Simulation summary

Task: estimate the RPBE//r2SCAN+rVV10 result for the etch step (*O)(*Si)(*SiF)SiF + HF(g) → (*O)(*SiF)SiF2 + *SiH (HF breaking the Si-Si back bond; O inserted in one of its back bonds) on F-Si(100) surface (2×1, 1 F on each dimer atom) (lateral cell size: 1.18 nm²) (remark: not checked against measurements).
Answer: energy change on adsorption of the intact reactant (negative if bound) -0.02 eV and reaction energy from separated reactants to product -0.93 eV

Task: estimate the HSE06-D3(BJ)//r2SCAN+rVV10 result for the etch step (*O)2SiF(OH) + HF(g) → (*O)SiF2(OH) + *OH (HF breaking the Si-O back bond) on amorphous SiO2 with a surface OH concentration of 4.1 × 10¹⁴ cm⁻² (initial bond lengths at one Si site: Si–F 1.59 Å, Si–O 1.59, 1.61, 1.63 Å, cell area 1.45 nm²) (remark: not checked against measurements; one patch of a glass that a learned potential made; one site of one small amorphous model; the reference surface relaxed to a lower form; the surface is metastable, as it has a lower form).
Answer: energy of adsorption before the reaction step (negative if bound) -0.66 eV, reaction energy from the separated reactants to the product -0.28 eV and best-site reaction energy, ΔEr, with the separated reactants as the zero of energy -0.62 eV